DFT results

substitutional Mg replacing one N atom at a depth of 0.8 Å beneath the N-terminated ε-TaN(101̄1) surface, Mg relaxes off the site; r²SCAN+rVV10 on rescaled rev-vdW-DF2 geometries (remark: the same calculation in rev-vdW-DF2 missed its lab check on pure metals; reference state: metastable, as a structure with a displaced host atom lies over 1 eV lower); segregation energy (from the like site 4.8 Å deep, negative if this site is favored) -9.23 eV
AlN (F4̄3m), interstitial sodium at an intrinsic stacking fault on the (111) plane, charge +1; PBEsol on rescaled r²SCAN geometries (VASP) (remark: not checked against measurements; uncertain by about 0.02 eV from the potential step across the fault); segregation energy (on the lowest site in the fault, negative if bound, from the side of the polar fault on which the guest's energy is lower) -1.003 eV
Os (P6₃/mmc), substitutional La solute on the Os site at the (0001) deformation fault (I2); DFT (r2SCAN) (remark: not checked against measurements); segregation energy (on the site nearest the fault plane, negative if bound) -1.663 eV
Hf (P6₃/mmc), substitutional Ir solute on the Hf site at the (0001) deformation fault (I2); DFT (r2SCAN) (remark: not checked against measurements; a lower structure may be missing); segregation energy (on the site nearest the fault plane, negative if bound) -0.098 eV; segregation energy (on the lowest site near the fault, negative if bound) -0.211 eV
Ag in place of one Ni atom 1.4 Å below the Al-terminated NiAl(100) surface; rev-vdW-DF2 (remark: this method missed its lab check on pure metals; metastable, as a structure with a displaced host atom lies lower; reference state: run without spin, though it may be magnetic); segregation energy (from the like site 4.3 Å deep, negative if this site is favored) -0.14 eV
SiC (P6₃mc), Cu occupying an interstitial site at a (3,1)-type single Shockley fault lying in the (0001) plane, 4H polytype, Zhdanov numbers counted towards the Si face, charge +1; HSE06 on r²SCAN geometries (VASP) (remark: not checked against measurements; uncertain by about 0.005 eV from the potential step across the fault); segregation energy (on the lowest site near the fault's middle, negative if bound, from the side of the polar fault on which the guest's energy is lower) 0.014 eV
Mo in place of one Co atom in the top plane of the Co/Si-terminated CoSi2(110) surface; r²SCAN+rVV10 on rescaled rev-vdW-DF2 geometries (remark: the same calculation in rev-vdW-DF2 missed its lab check on pure metals; reference state: metastable, as the impurity lies lower away from the site); segregation energy (from the like site 3.8 Å deep, negative if this site is favored) -1.00 eV
Re (P6₃/mmc), substitutional Mg solute on the Re site at the (0001) deformation fault (I2); RPBE on r²SCAN geometries (remark: not checked against measurements); segregation energy (on the site nearest the fault plane, negative if bound) -0.199 eV
ZrN (Fm-3m), Cr on Zr's site at the coherent twin boundary through the cations on (111); PBEsol on r²SCAN geometries (remark: not checked against measurements); segregation energy (on the site nearest the fault plane, negative if bound) 0.369 eV; segregation energy (on the lowest site near the fault, negative if bound) -0.021 eV